Computed values

crystal, case, method, remark, ΔE_rxn (electronic) [eV], reaction Gibbs energy at 200 °C with all gaseous species at partial pressures of 1 bar [eV], reaction Gibbs energy at 300 °C with all gaseous species at partial pressures of 1 bar [eV], reaction Gibbs energy at 400 °C with all gaseous species at partial pressures of 1 bar [eV]
the reaction Ni(CH2CHCH2)2(g) + 17/2 O2(g) → Ni(s) + 6 CO2(g) + 5 H2O(g), -, RPBE//rev-vdW-DF2, "this method missed its lab check, putting depositions too far uphill", -35.78, -36.22, -36.37, -36.53
reaction Cu(P(CH3)3)(acac)(g) + 11/2 O3(g) → Cu(s) + CH3C(O)CHO(g) + P(CH3)3(g) + 2 CO2(g) + 11/2 O2(g) + 3/2 H2O(g), acac: acetylacetonate, r2SCAN+rVV10//rev-vdW-DF2, "this method missed its lab check, putting depositions too far uphill", -19.73, -22.91, -23.57, -24.21
the reaction Co(Me-amd)2(g) + 7 CH3CH2OH(g) → Co(s) + 7 CH3CHO(g) + 2 N2(g) + 8 CH4(g), "Me-amd: N,N'-dimethylacetamidinate", optB88-vdW//rev-vdW-DF2, "this method missed its lab check, putting depositions too far uphill", -1.39, -8.64, -9.90, -11.15
tungsten growth via WF₆(gas) + 3/2 (CH₃)₃CNH₂(gas) → W(solid) + 9/8 CH₃C(CH₂)CH₃(gas) + 3/2 HCN(gas) + 6 HF(gas), -, RPBE//rev-vdW-DF2, "this method missed its lab check, putting depositions too far uphill", 6.43, 1.64, 0.74, -0.17
reaction TiCpCl3(g) + 7/6 Si3H8(g) → TiSi2(s) + 3/2 SiCl2(g) + 5/2 C2H2(g) + 14/3 H2(g), -, RPBE//rev-vdW-DF2, "this method missed its lab check, putting depositions too far uphill", 7.32, 2.82, 2.00, 1.16
reaction Mo((CH3)3CN)2(N(CH3)2)2(g) + 4 SiH3Cl(g) → MoSi2(s) + (CH3)3CNH2(g) + CH3C(CH2)CH3(g) + 2 CH3NCH2(g) + 2 SiCl2(g) + 13/2 H2(g) + 1/2 N2(g), -, r2SCAN+rVV10//rev-vdW-DF2, "this method missed its lab check, putting depositions too far uphill", 4.10, -1.57, -2.61, -3.66
reaction Rh(C2H4)2Cp(g) + 49/6 O3(g) → Rh(s) + 9 CO2(g) + 13/2 H2O(g), -, RPBE//rev-vdW-DF2, "this method missed its lab check, putting depositions too far uphill", -63.11, -66.82, -67.68, -68.52
the reaction Zr(CH3O)(MeCp)2(CH3)(g) + 25/6 Al(CH3CH(CH2)CH3)3(g) → ZrAl3(s) + 7/6 Al(MeCp)(g) + cyclo[C(CH2)CHCHCHCH](g) + 25/4 CH3CH(CH3)CH3(g) + 25/4 CH3C(CH2)CH3(g) + CO(g) + 35/12 H2(g), -, rev-vdW-DF2, "this method missed its lab check, putting depositions too far uphill", 5.76, -4.58, -6.50, -8.41
the reaction 12/5 Ti5Si3(s) + Ti(CH3)Cl3(g) → 9/5 Ti5Si4(s) + 3/2 TiCl2(s) + 3/2 TiH2(s) + TiC(s), -, r2SCAN+rVV10//rev-vdW-DF2, "this method missed its lab check, putting depositions too far uphill", -3.65, -2.32, -2.02, -1.72
reaction Co(iPr-dad)2(g) + 8 SiH2Cl2(g) → CoSi2(s) + 6 SiCl2(g) + 6 C2H2(g) + 4 HCN(g) + 14 H2(g) + 4 HCl(g), "iPr-dad: 1,4-diisopropyl-1,4-diazabutadiene", optB88-vdW//rev-vdW-DF2, "this method missed its lab check, putting depositions too far uphill", 33.52, 13.25, 9.69, 6.11
reaction Ir(hfac)(CO)2(g) + 7 H2O(g) → Ir(s) + CF3CHO(g) + 5 CO2(g) + 11/2 H2(g) + 3 HF(g), hfac: hexafluoroacetylacetonate, r2SCAN+rVV10//rev-vdW-DF2, "this method missed its lab check, putting depositions too far uphill", 1.27, -3.76, -4.56, -5.39
the reaction HfCl4(g) + 2 SiH4(g) → HfSi2(s) + 2 H2(g) + 4 HCl(g), -, optB88-vdW//rev-vdW-DF2, "this method missed its lab check, putting depositions too far uphill", 4.03, 2.35, 2.02, 1.68